DFT results

r2SCAN+rVV10 run on TaOI3 (tantalum oxide triiodide) in P2_1/m, no. 11 finished: total magnetic moment per atom = 0.00 μB/atom
r2SCAN run on Nd3BeAlS7 in P6_3, no. 173 (remark: 4f moments left out) finished: total magnetic moment per atom = 0.00 μB/atom
r2SCAN run on oldhamite (calcium sulphide) finished: total magnetic moment per atom = 0.00 μB/atom
HSEsol run on Be2GaGe2N5 in Cmc2_1, no. 36 finished: total magnetic moment per atom = 0.00 μB/atom
HSE06+D3 run on antifluorite-type dirubidium oxide finished: total magnetic moment per atom = 0.00 μB/atom
r2SCAN+rVV10 run on ZrRh2SnSb2 in P-42m, no. 111 finished: total magnetic moment per atom = 0.00 μB/atom
HSEsol run on LiGdCu8Mg2Si4Te4Se12 in Pm, no. 6 (remark: the magnetic order is undecided) finished: total magnetic moment per atom = 0.00 μB/atom
r2SCAN+rVV10 run on Ag2CdSiTeSe3 in Cm, no. 8 finished: total magnetic moment per atom = 0.00 μB/atom
r2SCAN run on Sr6Mn2TiGe3O18 in P4mm, no. 99 finished: total magnetic moment per atom = 0.00 μB/atom
r2SCAN run on Cu2GaS3 in Fdd2, no. 43 finished: total magnetic moment per atom = 0.00 μB/atom
r2SCAN run on Tb2MgNi9Cu3B3 in R-3m, no. 166 (remark: 4f moments left out) finished: total magnetic moment per atom = 0.00 μB/atom
r2SCAN run on RbCr3O5 in P21/m finished: total magnetic moment per atom = 0.00 μB/atom
r2SCAN+rVV10 run on Bi4As2S3 in P-3m1, no. 164 finished: total magnetic moment per atom = 0.00 μB/atom
r2SCANh run on Sc6Nb2C7 in Fm-3m, no. 225 (remark: the magnetic order is undecided) finished: total magnetic moment per atom = 0.06 μB/atom
r2SCAN run on V3S4 in C2/m finished: total magnetic moment per atom = 0.00 μB/atom
r2SCAN run on TaCoNi2 in Amm2, no. 38 finished: total magnetic moment per atom = 0.00 μB/atom
r2SCAN run on PtGaSi in P4/nmm finished: total magnetic moment per atom = 0.00 μB/atom
r2SCAN+rVV10 run on KAgMgTe2 in I-4m2, no. 119 finished: total magnetic moment per atom = 0.00 μB/atom
r2SCAN+rVV10 run on ordered In0.5Al0.5Sb in P-4m2, no. 115 finished: total magnetic moment per atom = 0.00 μB/atom
r2SCAN+D4 run on Fr3SbTe3 in C2/c, no. 15 finished: total magnetic moment per atom = 0.00 μB/atom
r2SCAN run on NaCo4Si2 in P4/nmm, no. 129 (remark: the magnetic order is undecided) finished: total magnetic moment per atom = 0.00 μB/atom
r2SCAN+rVV10 run on GaAlGeSiSe2 in R-3m finished: total magnetic moment per atom = 0.00 μB/atom
r2SCAN+U+rVV10 run on Cu5Al5GeO12 in P2/m finished: total magnetic moment per atom = 0.00 μB/atom
r2SCAN run on Cs3Pt6Sn2Ge4 in Fmmm, no. 69 finished: total magnetic moment per atom = 0.00 μB/atom
r2SCAN run on ScZrFe4 in F-43m, no. 216 finished: total magnetic moment per atom = 1.16 μB/atom
r2SCAN run on La3Th2Ti2N8 in I4mm, no. 107 finished: total magnetic moment per atom = 0.00 μB/atom
r2SCAN run on ordered Sn0.5Ge0.5F4 in C2/m, no. 12 finished: total magnetic moment per atom = 0.00 μB/atom
r2SCAN+rVV10 run on KGeSi2As3 in C2/m, no. 12 finished: total magnetic moment per atom = 0.00 μB/atom
r2SCAN+D4 run on CdP2O6N2H6 in P2_1, no. 4 finished: total magnetic moment per atom = 0.00 μB/atom
r2SCAN+D4 run on tetragonal bismuthyl bromide in P4/nmm, no. 129 finished: total magnetic moment per atom = 0.00 μB/atom
r2SCAN run on NaBaAgSiO4 in P213 finished: total magnetic moment per atom = 0.00 μB/atom
r2SCAN+rVV10 run on ordered ZnSe0.2S0.8 in I-4, no. 82 finished: total magnetic moment per atom = 0.00 μB/atom